When Mn adatom at a close-packed Cu(100) step is calculated with transition-state theory on PBEsol with r2SCAN+rVV10's prefactor (remark: the same calculation in r2SCAN+rVV10 missed its lab check on barriers), the periphery-diffusion hopping rate per path along the foot of the step at 25 °C is 9.1e+06 s⁻¹, the periphery-diffusion hopping rate per path along the foot of the step at 100 °C is 1.2e+08 s⁻¹, the periphery-diffusion hopping rate per path along the foot of the step at 250 °C is 2.2e+09 s⁻¹ and the periphery-diffusion hopping rate per path along the foot of the step at 400 °C is 1.1e+10 s⁻¹. When a single Mo adatom at an Sn-substituted close-packed step of Mo(110), with every second edge atom replaced by Sn is calculated with transition-state theory on RPBE with r2SCAN+rVV10's prefactor (remark: the same calculation in r2SCAN+rVV10 missed its lab check on barriers; the adatom is metastable, as it's lower once it enters or rearranges the surface; the added element's arrangement is assumed), the periphery-diffusion hopping rate per path along the foot of the step at 25 °C is 0.26 s⁻¹, the periphery-diffusion hopping rate per path along the foot of the step at 100 °C is 100 s⁻¹, the periphery-diffusion hopping rate per path along the foot of the step at 250 °C is 89000 s⁻¹ and the periphery-diffusion hopping rate per path along the foot of the step at 400 °C is 3.9e+06 s⁻¹. When a single Ir adatom at a B-type step on Ir(111) with 50% Al in the edge row, at every other site is calculated with transition-state theory on RPBE with r2SCAN+rVV10's prefactor (remark: the same calculation in r2SCAN+rVV10 missed its lab check on barriers; the adatom is metastable, as it's lower once it enters or rearranges the surface; the added element's arrangement is assumed), the periphery-diffusion hopping rate per path along the foot of the step at 25 °C is 0.089 s⁻¹, the periphery-diffusion hopping rate per path along the foot of the step at 100 °C is 40 s⁻¹, the periphery-diffusion hopping rate per path along the foot of the step at 250 °C is 43000 s⁻¹ and the periphery-diffusion hopping rate per path along the foot of the step at 400 °C is 2.1e+06 s⁻¹.